Computed values

According to r2SCAN, an O atom (bonded to 2 In, 1 Ga and 1 Zn; 3.13 Å from the defect) at an O vacancy (charge 0; the missing O was bonded to 1 In, 1 Ga and 1 Zn; nearest metals Zn at 1.6 Å, Ga at 1.9 Å, In at 1.9 Å, Ga at 2.6 Å and Ga at 3.0 Å) in glassy InGaZnO4 (remark: not checked against measurements; a learned potential made the glass; with the core hole its sign may differ) has an initial-state contribution to the O 1s binding energy shift from the average over O atoms in the defect-free film of -0.01 eV and an initial-state O 1s core-level shift (CLS) from the same atom's binding energy in the pristine structure of -0.03 eV.